Calculated properties

Sr8BaLaZn2 [I4/mmm]
functional: LDA
remark: doubtful: it includes the strain energy of another functional's geometry
mixing energy relative to Sr4LaZn and Sr4BaZn in the P4/mmm structure: 24.70 meV atom⁻¹